According to r²SCAN+DMFT at 600 K with a fixed double counting, paramagnetic, Ti3WC4 (R-3m) has an Eg (DMFT, paramagnetic) of 0.0 eV, a DMFT mass enhancement of 1.04, a linear specific-heat coefficient γ (DMFT, per f.u.) of 4.1 mJ/(mol K²), a largest single-axis instantaneous local moment from dynamical mean-field theory of 1.48 μB and a maximum persistent local magnetic moment along one axis in the paramagnetic state (DMFT) of 0.08 μB.

According to PBEsol+DMFT at 600 K with a fixed double counting, paramagnetic, NbFeSi (Pnma) has an Eg (DMFT, paramagnetic) of 0.0 eV, a DMFT mass enhancement of 2.46, a linear specific-heat coefficient γ (DMFT, per f.u.) of 27.5 mJ/(mol K²), a largest single-axis instantaneous local moment from dynamical mean-field theory of 1.97 μB and a DMFT persistent local moment of 1.07 μB.